Calculations on Li2MnB5O10 in P21/c with r2SCAN+U yield a heat of formation of -2.5 eV/atom.
With r2SCAN+U, we obtain for NiTiTeO6 in P-31c a theoretical density of 5.56 g/cm³ and an E_hull (compound itself excluded from the hull) of 56 meV atom⁻¹.